Formula	Space group	Functional	Density [g/cm³]	Energy above competing phases [meV/atom]	Cohesive energy [eV/atom]	States at Fermi level [per eV per atom]
Ti$_2$VC$_3$	Immm, no. 71	DFT (r2SCAN)	5.22	22	6.98	0.34